Simulation summary

BeZn2Se2Te [P3m1], (11-20) surface, 9.9 Å film; HSE12s; calculated Eg (direct): 2.950 eV
Ba2Pd3In [R-3m], point defect N_{i}[0], supercell size: 24 atoms, reference: pure elements; PBEsol; ΔEf: 0.8 eV
Ta4CuTe4Se4 [F-43m]; optB86b-vdW; near-Fermi-level density of states (DOS, window half-width ≈ 0.4 eV): 0.702 states/eV per atom
TaW4Mo [P-3m1], (11-20) surface, 11.2 Å film; r²SCAN+D3(BJ)-ATM+SOC; workfunction: 4.8 eV
Zr2TiN (11-20) surface [P63/mmc], 7.9 Å thick layer; BEEF-vdW; workfunction: 3.3 eV
HfGeTe [P4/nmm]; rev-vdW-DF2; near-Fermi-level density of states (DOS, window half-width ≈ 0.2 eV): 0.196 states/eV per atom
CaSn2S5 [Pmmn], sheet, 2L; HSE06+D3(BJ); conduction-band effective mass: 0.29 mₑ
Hf6PdIn2 [P-62m], point defect Cd_{In}, on 1 of 6 sublattice sites; PET-OMat-S (machine-learned potential); substitution energy E_sub: 0.7 eV
Co2Cu2Al [R-3m]; r2SCAN; calculated bandgap: 0.0 eV
Mn4Co3Ni [P4/mmm]; MACE-MPA-0 (machine-learned potential); C44: 134.6 GPa; isotropic Poisson ratio (VRH): 0.268; speed of sound (longitudinal, polycrystalline): 6.141 km s⁻¹; transverse wave speed cT in a polycrystalline solid: 3.456 km s⁻¹; Debye temperature from elastic wave velocities: 498.9 K
K2Cu3Se4O12 [P-1], neutral Cu vacancy (site 1 of 2), 42-atom cell, from the pure elements; MACE-MPA-0 (machine-learned potential); ΔEf: 1.6 eV
Ba5Ca [P4/mmm]; PET-OMat-S (machine-learned potential); E_form: 0.0 eV atom⁻¹
GdSF [P4/nmm], point defect v_{F}[0], supercell size: 24 atoms, reference: pure elements; PBEsol; ΔEf: 5.5 eV
CaMg2Pd9 [P4/mmm], point defect Pb_{Mg}, on 1 of 4 sublattice sites; LDA (remark: doubtful: it includes the strain energy of another functional's geometry); substitution energy E_sub: 0.8 eV
SrAu2P [I-4m2], point defect Te_{P}, on 1 of 9 sublattice sites; r²SCAN+D3(BJ); near-Fermi-level density of states (DOS, window half-width ≈ 0.4 eV): 0.324 states/eV per atom
HfCu2Si2 (100) surface [I4/mmm], 7.4 Å thick layer; PBEsol; calculated bandgap: 0.0 eV
Ga3B3NAs5 [P2], Sn substituting for As (site 1 of 3), 1 in 10; r2SCAN; calculated gap between the highest occupied and lowest unoccupied levels: 0.000 eV
monoclinic Y2O3 [C2/m], Ta substituting for Y (site 2 of 3), 1 in 18; BLYP; calculated largest energy gap near the Fermi level: 3.643 eV; calculated gap between the highest occupied and lowest unoccupied levels: 0.102 eV; vs experimental value: undoped Y2O3 (cubic, Ia-3): band gap = 5.6 eV
CaRu2Ga3 [Cmcm], point defect Pd_{Ru}, on 1 of 8 sublattice sites; SevenNet-0 (machine-learned potential); substitution energy E_sub: -0.6 eV
Hf2Ti2SnS10, Te substituting for S (next to 1 Sn and 2 Ti) in a sheet, 1 in 30; HSE06; electron affinity χ: 5.4 eV
Nb3Ga2C [P4132], vanadium-for-niobium substitution, on 1 of 12 sublattice sites; PET-MAD-S 1.6 (machine-learned potential); substitution energy E_sub: 0.2 eV
TiPdNiSn (110) surface [F-43m], 4.4 Å thick layer; r²SCAN+rVV10; workfunction: 4.5 eV
MgCdCuZn3O6 [P3]; r²SCAN+D3(BJ); magnetic moment: 0.1 Bohr magnetons per atom
Zn8SeTe7 [Cm], point defect F_{i}[0], periodic cell with 32 atoms; HSE06; calculated largest energy gap near the Fermi level: 1.957 eV; calculated gap between the highest occupied and lowest unoccupied levels: 0.000 eV
Ti2TaBi [P4/mmm]; PBEsol; Debye temperature from elastic wave velocities: 314.4 K
TaWReS6 [Cm], sheet, 1 layer thick; SevenNet-0+D3(BJ) (machine-learned potential); energy of cleavage: 0.6 J m⁻²
InGa5Sb6 [P3m1]; r2SCAN; a: 4.387 Å; c lattice constant: 21.50 Å
LaRhNiSnSb [P4/nmm]; HSE12s+SOC (remark: doubtful); near-Fermi-level density of states (DOS, window half-width ≈ 0.2 eV): 0.477 states/eV per atom
PbMnBr4 [P2/m], sheet, 1 layer thick; r²SCAN+D3(BJ); energy of cleavage: 0.2 J m⁻²
InAl2PSb2 (11-20) surface [P3m1], 4.3 Å thick layer; HSE06; electron affinity χ: 3.5 eV
Ba5Sr4Ca4 [P-1], neutral Ba interstitial, 26-atom cell; r2SCAN (remark: doubtful: the cells may differ in a second way, such as a distortion that only some of them made, so their differences needn't come from the stated change); largest host-atom relaxation distance: 2.194 Å
YRhZn4 [F-43m], Sc substituting for Y, 1 in 4; GW (G₀W₀@r²SCAN); calculated largest energy gap near the Fermi level: 0.627 eV; calculated gap between the highest occupied and lowest unoccupied levels: 0.627 eV